DFT results

## TaSb3O7 in P21
r2SCAN meta-GGA results
energy of formation: -1.90 eV/atom

## Y3SnTe2 in C2/c
r2SCAN meta-GGA results
energy of formation: -1.41 eV/atom

## Ba2Ga6O11 in Pnnm
r2SCAN meta-GGA results
energy of formation: -2.37 eV/atom

## Ti2GeO6 in P-31m
r2SCAN+U+rVV10 results
energy of formation: -2.72 eV/atom

## pyrochlore ruthenate Eu2Ru2O7
r2SCAN meta-GGA results
energy of formation: -2.16 eV/atom

## Ti3HSiO in Cmcm
r2SCAN meta-GGA results
energy of formation: -1.39 eV/atom

## MgAg5Hg2 in Pbam
BEEF-vdW results
energy of formation: 0.03 eV/atom

## NbRhGe in Pnma
r2SCAN meta-GGA results
energy of formation: -0.67 eV/atom

## τ-boride U2Co21B6
r2SCAN meta-GGA results
energy of formation: -0.18 eV/atom

## ScTiO3 in R-3
r2SCAN+U results
energy of formation: -3.51 eV/atom

## Ta2NbC3 in P63/mmc
r2SCAN meta-GGA results
energy of formation: -0.67 eV/atom

## Na2HgSnS4 in I-4
r2SCAN+rVV10 results
energy of formation: -0.79 eV/atom

## Tb3PSe2 in Immm
r2SCAN meta-GGA results
energy of formation: -2.06 eV/atom

## GeSb4Se7 in P-3m1
HSE06+D3 results
energy of formation: -0.25 eV/atom

## Ba7FeTi20O36 in Cm
r2SCAN+U results
energy of formation: -3.00 eV/atom

## Ba16Zr7WO32 in P4/mmm
r2SCAN0 results
energy of formation: -3.33 eV/atom

## ScHf4N5 in R-3m
r2SCAN meta-GGA results
energy of formation: -1.97 eV/atom

## ZrIn31Sb32 in P-43m
r2SCAN+rVV10 results
energy of formation: -0.19 eV/atom

## Ca8Mn15GeSb16 in Cm
r2SCAN+rVV10 results
energy of formation: -0.58 eV/atom

## Fe7Rh in Im-3m
r2SCAN meta-GGA results
energy of formation: -0.07 eV/atom

## Y4Fe3Al16 in P4/mmm
r2SCAN meta-GGA results
energy of formation: -0.38 eV/atom

## TaON in P21/c, spin polarization neglected
r2SCAN meta-GGA results
energy of formation: -2.12 eV/atom

## TiCoP in Pnma
r2SCAN meta-GGA results
energy of formation: -1.13 eV/atom

## Sr2Al3 in Fdd2
r2SCAN meta-GGA results
energy of formation: -0.23 eV/atom